First-principles data

LuZn₄ intermetallic (I4/mmm) / PET-OMAD-S (machine-learned potential) / lowest ω_opt(Γ) (< 0 if imaginary) 31.01 cm-1